Task: estimate the HSE06 result for monoclinic Ga₃BP₂Sb₂ (Cm) (remark: doubtful).
Answer: calculated band gap 0.4 eV